Calculated properties

Q: What does HSE06 hybrid DFT give for a S<sub>O</sub> center in monoclinic HfO<sub>2</sub> (space group P2<sub>1</sub>/c, no. 14) (at the O site with 3 Hf neighbors (average distance 2.08 Å), spin moment 0 μB in the +6 charge state and 1 μB in the +5 charge state, with the +5 charge state in a metastable structure) (remark: it has rearranged away from the named sites; the same atoms are lower as another defect; one charge is never the lowest (negative U); an unsure charge correction; such energies were too low in their lab check)?
A: The vertical emission energy for radiative capture of an electron by the defect in charge state +6 is 1.27 eV and the vertical photoionisation energy for electron release from charge state +5 is 5.59 eV.

Q: What does HISS give for a Si<sub>N</sub> center in wurtzite GaN (total magnetization (μB): 0 for q = +5, 1 for q = +4) (remark: it has rearranged away from the named sites; one charge is never the lowest (negative U); the same atoms are lower as another defect; an unsure charge correction; such values missed their lab check)?
A: The vertical emission energy for radiative capture of an electron by the defect in charge state +5 is 1.74 eV, the vertical photoionisation energy for electron release from charge state +4 is 3.76 eV, the E<sub>em</sub> for hole capture at q = +4 (vertical, if radiative) is 0.30 eV and the vertical optical ionization energy, hole to the valence band, initial charge state +5 is 2.32 eV.

Task: estimate the DD-r2SCAN result for Rh on Si's site in β-Si3N4 (space group P63/m) (net spin 3 μB at charge -2 and 2 μB at charge -3, in a metastable form at charge -3) (remark: one charge is never the lowest (negative U); such values missed their lab check).
Answer: vertical emission energy for radiative capture of an electron by the defect in charge state -2 0.62 eV, vertical photoionisation energy for electron release from charge state -3 2.12 eV, E<sub>em</sub> for hole capture at q = -3 (vertical, if radiative) 4.84 eV and vertical optical ionization energy, hole to the valence band, initial charge state -2 6.33 eV

Q: What does HSE06 hybrid DFT give for a C<sub>i</sub> center in 4H-SiC (total magnetization (μB): 0 for q = +2, 1 for q = +1) (remark: such energies were too low in their lab check)?
A: The vertical emission energy for radiative capture of an electron by the defect in charge state +2 is 1.61 eV, the vertical photoionisation energy for electron release from charge state +1 is 2.68 eV, the E<sub>em</sub> for hole capture at q = +1 (vertical, if radiative) is 0.46 eV and the vertical optical ionization energy, hole to the valence band, initial charge state +2 is 1.53 eV.